Q: What does mBEEF give for the trigonal CsRbCd$_{2}$P$_{2}$(11$\bar{2}$0) surface (space group #164) (4.4 Å thick layer) (remark: doubtful: it includes the strain energy of another functional's geometry)?
A: The surface energy is 0.3 J/m2.

Task: estimate the EAM (force field) result for the orthorhombic Ti$_{3}$Mo(1 1 0) surface (space group #74) (6.8 Å thick layer) (remark: doubtful).
Answer: surface energy 1.5 J/m2